amorphous WO3 with 4.1 OH per nm² (a model of tungsten's native oxide), MoCl5 adsorbed on a full inhibitor layer of (dimethylamino)trimethylsilane (bound by SiMe3(NMe2) + H* → SiC3H9* + C2H7N; 2.7 per nm²), less one molecule per cell,, 1.46 nm² cell | HSE06-D3(BJ)//r2SCAN+rVV10 (remark: not checked against measurements; one patch of a glass that a learned potential made) | molecular ΔE$_{ads}$ (negative for binding) -1.00 eV
single gas-phase pair of neutral Na atoms, lowest electronic state identified | scalar-relativistic r2SCAN | ε$_{HOMO}$(R = 0.1 Å) -1.88 eV | ε$_{HOMO}$(R = 0.125 Å) -2.02 eV | ε$_{HOMO}$(R = 0.15 Å) -3.77 eV | ε$_{HOMO}$(R = 0.2 Å) -9.71 eV | ε$_{HOMO}$(R = 0.25 Å) -7.02 eV | ε$_{HOMO}$(R = 0.3 Å) -6.27 eV
gaseous LaCl3(NHMe2), name: trichloro(dimethylamine)lanthanum | ωB97M-V//ωB97X-D3(BJ) | Cl 3p weight in the hole orbital created by vertical ionization 95 % | root-mean-square orbital radius r$_{rms}$ of the electron removed by vertical ionization 2.8 Å
dissociation step H$_2$(a) → 2 H(a) over Ir(111) with an adlayer of 1.9 CH$_2$CHCH$_2$ per nm², periodic surface cell of 1.03 square nanometres | RPBE//rev-vdW-DF2 (remark: not checked against measurements) | reaction energy for separately adsorbed reactants and products -0.64 eV
neutral In atom interacting with a neutral Ba atom in vacuum, lowest-energy state found, classical scattering from the repulsive branch, In incident on Ba at rest, as a function of laboratory energy | scalar-relativistic r2SCAN (remark: not checked against measurements) | S$_n$ at 184 eV 539 eV Å² | S$_n$ at 551 eV 1010 eV Å² | S$_n$ at 1836 eV 1910 eV Å² | S$_n$ at 5508 eV 3070 eV Å²
reactant complex of the gas-phase oxidative addition Rh(Me-amd)(CO) + NH3 → RhH(Me-amd)(NH2)(CO), singlet; Me-amd: N,N'-dimethylacetamidinate | ωB97X-D3(BJ) | N–H distance (bond broken in the reaction) 1.02 Å | Mayer bond order of the N–H bond broken in the reaction 0.97 | d(Rh–N) for the bond formed by the reaction 2.12 Å | Rh-N MBO (bond formed on reaction) 0.41 | d(Rh–H) for the bond formed by the reaction 2.64 Å | Rh-H MBO (bond formed on reaction) 0.00
non-crystalline In–Ga–Zn oxide with [In]:[Ga]:[Zn] = 2:1:2, O atom (bonded to 2 In and 1 Ga; 2.77 Å from the defect) at interstitial H (charge -1; as a hydroxyl; nearest metals In at 2.6 Å, In at 2.6 Å, Zn at 2.7 Å, Zn at 2.8 Å and Zn at 3.0 Å) | HSE06 on r2SCAN geometries (remark: such values missed their lab check; a learned potential made the glass; it may ionize in a larger cell; metals trap two of the electrons, and in HSE06 such forms are almost never as stable as charge +1; includes a lasting rearrangement of the glass) | ¹⁷O quadrupolar coupling constant C_Q 6.09 MHz
O vacancy in a stack of amorphous Ta$_2$O$_5$ sandwiched between TiN(001) electrodes, 2.1 Å from the outermost electrode layer at interface 1, site with 2 Ta + 1 Ti nearest neighbours, areal density 8.6×10¹³ cm⁻² | LAK (remark: one site in one model; not checked against measurements) | defect formation energy at the electrode Fermi level, referenced to O$_2$ molecules 6.10 eV | scavenging reaction energy, this site's O to an inner N site of the electrode with the N pushed interface-ward or into the interface, negative if favorable 6.65 eV | O scavenging energy with this site's O substituting at an already empty N site in the electrode (negative = energy gain) 1.48 eV | energy to move O from this site to the nearer interface (negative if favorable) 2.67 eV
TiF adsorbed on Al-terminated Al3Ti(110) | rev-vdW-DF2 | net atoms-in-molecules (AIM) charge of the adsorbate 0.50 e | work function shift on adsorption at 1 adsorbate per 1.4 nm² 0.40 eV | highest harmonic vibrational frequency of the adsorbate 677 cm⁻¹
C at the Σ7 (321)[-111] symmetric tilt grain boundary in fcc Rh, one solute atom per 0.81 nm² | DFT-PBEsol (remark: the same calculation in r2SCAN missed its lab check) | solute trapping energy at the most stable trap site relative to an interstitial site in bulk Rh, negative if trapped -0.41 eV
Ta segregated to the (21-31) twin boundary of hcp Ru, Γ = 1/0.93 atoms/nm² | DFT-PBEsol (remark: only its sign in r2SCAN was checked against measurements) | change in ideal work of separation per segregant atom, Rice-Wang thermodynamic model, segregant at its most favourable site on either fracture surface (negative if embrittling) -0.04 eV
molecular O$_2$ at an interstitial site in a-InGaZnO$_4$ generated with a cooling rate of 3 K/ps, E$_F$ = E$_C$, O$_2$ gas reference, site bordering a void, molecular O$_2$ with S = 1 for q = 0, O–Zn bond length 2.43 Å, other O without metal bonds | DD-PBE0 (remark: a learned potential made the glass; not checked against measurements, and a related check on crystals missed; without dispersion; one site in one model) | formation energy in charge state -1 -0.05 eV | formation energy in charge state -2 -1.02 eV
clean c-TaN(100) substrate, distorted, after O$_2$ adsorption, associative (non-dissociative) adsorption at 0.65 nm⁻² | r2SCAN+rVV10 (remark: the thin slab distorts; the surface is metastable, as it has a lower form; at best metastable, as a reacted form is lower in r2SCAN+rVV10) | net QTAIM charge of the adsorbate -1.18 e | work function change upon adsorption 0.47 eV | unsigned net spin moment of the adsorbate by Hirshfeld population analysis 0.00 Bohr magnetons
non-crystalline In–Ga–Zn oxide with [In]:[Ga]:[Zn] = 2:1:3, O atom (bonded to 3 In and 1 Zn; 2.89 Å from the defect) at an O vacancy holding two H (charge 0; as two H on metals; the missing O was bonded to 1 In and 2 Zn; nearest metals Zn at 2.2 Å, In at 2.2 Å, Zn at 2.4 Å, In at 2.9 Å and Zn at 3.2 Å) | HSE06 on r2SCAN geometries (remark: such values missed their lab check; a learned potential made the glass) | ¹⁷O quadrupolar coupling constant C_Q 3.00 MHz
non-crystalline In–Ga–Zn oxide with [In]:[Ga]:[Zn] = 2:2:1, Zn atom (bonded to 4 O; to 3 O without the defect; 2.39 Å from the defect) at interstitial H (charge +1; as a hydroxyl; nearest metals Zn at 2.4 Å, In at 2.4 Å, Zn at 2.6 Å, Ga at 2.7 Å and Zn at 2.9 Å) | DFT-r2SCAN (remark: such values missed their lab check; a learned potential made the glass) | ⁶⁷Zn NQCC (C_Q) 23.0 MHz | quadrupole asymmetry parameter η 0.49
4H-SiC, F$_{\mathrm{C}}$-N$_{\mathrm{C}}$, lowest-energy configuration for each charge state | DFT-HSE06 (remark: not checked against measurements) | defect relaxation volume for q = 0 5.3 Å^3 | dE_f/dε for biaxial strain in the (001) plane, tension positive, q = 0 65 meV/% | strain derivative of the defect formation energy for uniaxial stress along [100] (tensile strain positive), charge state 0, minimum over defect orientations -37 meV/% | dE_f/dε for uniaxial stress ∥ [100] (ε > 0 in tension, q = 0, max. over orientations) 127 meV/%
amorphous In-Ga mixed oxide with a molar In-to-Ga ratio of 1:2, O atom (neighbours Ga at 1.85 Å (which has 4 O), Ga at 1.87 Å (4 O), Ga at 1.91 Å (4 O); 2.35 Å from the defect) at an O vacancy (charge +2; the missing O was bonded to 4 Ga; nearest metals Ga at 2.1 Å, Ga at 2.1 Å, Ga at 2.1 Å, Ga at 2.2 Å and Ga at 3.3 Å) | DFT-r2SCAN (remark: not checked against measurements; a learned potential made the glass; without the cell's charged background, about 0.2 eV higher per unit of positive charge; with the core hole its sign may differ) | O 1s binding energy shift in the initial-state approximation, relative to the O mean in the pristine film 0.91 eV | initial-state O 1s core-level shift (CLS) from the same atom's binding energy in the pristine structure 0.83 eV
HfGeTe in P4/nmm, tetragonal, r2SCAN-optimized geometry | HSE06 + Boltzmann transport with a constant mean free path (remark: not checked against measurements) | orbital magnetoresistance with the field perpendicular to the current (three-axis average, field × mean free path = 100 T nm) 3.6 % | orbital magnetoresistance with the field perpendicular to the current (three-axis average, field × mean free path = 1000 T nm) 110 % | orbital Δρ/ρ (B ∥ I, three-axis average, Bℓ = 100 T nm) 3.1 % | orbital Δρ/ρ (B ∥ I, three-axis average, Bℓ = 1000 T nm) 57 %
α-Al$_2$O$_3$ in R-3c, rhombohedral, C$_{\mathrm{O}}$-Cl$_{\mathrm{O}}$, charge +1, atom: Cl with 1 C at 1.99 Å, 3 Al at 2.16 to 2.27 Å and 1 O at 2.58 Å, part of the defect | HSE06 ΔSCF on r2SCAN geometries (remark: such values missed their lab check, which had only other elements) | ΔE$_B$(Cl 2p) relative to Cl_O (q = +1) 0.52 eV
gas-phase reaction TaMeF4 → TaMeF3 + F | a collision-limit estimate on PBE0-D3(BJ) (remark: not checked against measurements) | upper limit of log10 k∞ (k∞ in s⁻¹) at 200 °C -45.8 | upper limit of log10 k∞ (k∞ in s⁻¹) at 300 °C -34.7 | upper limit of log10 k∞ (k∞ in s⁻¹) at 400 °C -26.9
amorphous HfO$_2$ with 6.7 OH/nm², reaction O-H* + Ru(EtCp)2 → O-Ru(EtCp)* + EtCpH (Ru(EtCp)2 = bis(ethylcyclopentadienyl)ruthenium) at a full inhibitor layer of trimethoxy(propyl)silane (bound by Si(nPr)(OMe)3 + H* → SiC5H13O2* + CH4O; 2.5 per nm²), less one molecule per cell,, 10 Pa gas pressure, 1.19 nm² cell | transition-state theory on ωB97M-V//r2SCAN+rVV10 (remark: not checked against measurements; a surface atom is drawn up, over an unknown barrier; one patch of a glass that a learned potential made; the separated products may be too high; with estimated vibrations) | Arrhenius activation energy for desorption of the gaseous product at 250 °C 1.26 eV | lg(k$_{des}$/s⁻¹) for gaseous product desorption, T = 250 °C 6.5
7 at.% F-doped silica glass (SiOF) modeled as Si$_{36}$F$_8$O$_{68}$, reaction Si-O + NH3 → Si-NH2 + H-O of one molecule with one Si-O bond, attack at the Si of one SiO4 unit, 1.62 Å bond taken as typical, leaving O shared by 2 Si with a bridging angle of 150° | r2SCAN on r2SCAN+rVV10 geometries (remark: not checked against measurements; the glass is a bond-switching model) | insertion energy of the intact molecule from the gas phase to a site beside the bond in the empty glass -0.17 eV
solid Nb(C2H6Se)Cl5 (C2H6Se has SMILES C[Se]C), molecular crystal, space group Cmc21, 2 formula units per primitive cell | r2SCAN-D4//rev-vdW-DF2 (remark: the same calculation in rev-vdW-DF2 missed its lab check on differences between like compounds) | static energy of sublimation ΔE$_{sub}$, phonons and molecular vibrations excluded 85.9 kJ mol⁻¹ | Δ$_{sub}$H at 298 K 81.2 kJ mol⁻¹ | D4 term of the sublimation energy excluding zero-point and thermal effects 48.7 kJ mol⁻¹
gaseous CoI(CO)3⁺, doublet, cation of: tricarbonyliodocobalt | ωB97X-D3(BJ) (remark: a ground state's spin is unsure) | distance between the cobalt and iodine atoms 2.469 Å | center-to-ligand d$_{min}$(Co–C) 1.891 Å | longest Co–C distance from the central atom to a ligand 1.914 Å | minimum bond angle θ(C–Co–C) 97 deg | widest angle at cobalt between two Co–C bonds 167 deg | narrowest C–Co–I angle 83 deg
gas-phase reaction e + CaS → Ca⁺ + S + 2e | B2GP-PLYP-D3(BJ)//ωB97X-D3(BJ) (remark: not checked against measurements) | reaction threshold energy from thermochemistry at 0 K 9.21 eV
dissociative attachment of a free electron to AlHI$_2$ (gas phase, products AlI$_2$⁻ and H) | PBE0-D3(BJ)//ωB97X-D3(BJ) (remark: not checked against measurements) | reaction threshold energy from thermochemistry at 0 K 0.64 eV
bare Mo(110), reaction MeSH → CH3S* + H* (by C-H scission; MeSH = methanethiol), 1.12 nm² cell | r2SCAN+rVV10 | C–H separation at the saddle point for the bond that breaks 1.43 Å | lower limit of the transition-state imaginary frequency 1080 cm⁻¹
surface-hydroxylated anatase TiO$_2$(001) (4.7 OH_t/nm²), surface O atom (bonded to Ti, and to Ti of the adsorbate; accepting an H bond from O; 0.3 Å below the adsorbate-free surface's top heavy atom) beside the adsorbed product of the step O-H* + O-Ti(NMe2)3* → (O)2Ti(NMe2)2* + HNMe2 (earlier: Ti(NMe2)4 binds at O-H and loses NMe2 as HNMe2), 0.78 nm⁻² coverage | r2SCAN+rVV10 (remark: the real surface's full reconstruction is left out; the product may have lower forms) | bond length d(O-Ti) 1.85 Å | O–Ti(ads) bond length 1.88 Å | H-bond distance as acceptor, measured to the H on the donor O 1.68 Å
pristine (100) surface of TiN, reaction [C2H2N3]* + MoCl5 → Cl* + [C2H2N3]MoCl4* at a full inhibitor layer of 1,2,4-triazole (bound by triazole → C2H2N3* + ½ H2; 5.6 per nm²), 1.78 nm² periodic slab model | rev-vdW-DF2//r2SCAN+rVV10 (remark: not checked against measurements; from a constrained structure, not a true saddle; its electronic state is in doubt) | activation barrier from the adsorbed state 4.97 eV
orthorhombic SrBi$_2$Ta$_2$O$_9$ in Cmc2$_1$, orthorhombic, Hf$_{\mathrm{Bi}}$ center, each chemical potential set to the energy per atom of the pure element | rev-vdW-DF2 with HSE06 band edges (remark: not checked against measurements) | E$_{form}$ (E$_F$ at midgap) -5.76 eV | most stable charge state with the Fermi level at midgap 1 e
beta-Si$_3$N$_4$, Si$_{\mathrm{N}}$ center, charge +2, spin 1/2, on the N site with 3 Si at a mean 1.73 Å, about C1 symmetry, nucleus: Si with 4 N at 1.71 to 1.87 Å, 2.91 Å from the atom with the most spin | DFT-HSE06 (remark: the isotropic part lacks core polarization) | A$_{iso}$(²⁹Si) -11.3 MHz | axial spin-dipolar term b of the ²⁹Si A-tensor (A∥ = a$_{iso}$ + 2b) -1.01 MHz
diamond cubic Si in Fd-3m, Tl on Si's site, charge -1, no free-carrier scattering, 1e20 defects/cm³ | HSE06 (partly with r2SCAN force constants) + T-matrix and Boltzmann transport (remark: the same calculation in r2SCAN missed its lab check on dopants that give free carriers) | average inverse relaxation time for phonon-defect scattering at 1 THz 2.1 ns⁻¹ | average inverse relaxation time for phonon-defect scattering at 1.5 THz 58 ns⁻¹ | average inverse relaxation time for phonon-defect scattering at 2 THz 530 ns⁻¹ | average inverse relaxation time for phonon-defect scattering at 3 THz 36 ns⁻¹ | average inverse relaxation time for phonon-defect scattering at 4 THz 82 ns⁻¹ | average inverse relaxation time for phonon-defect scattering at 6 THz 100 ns⁻¹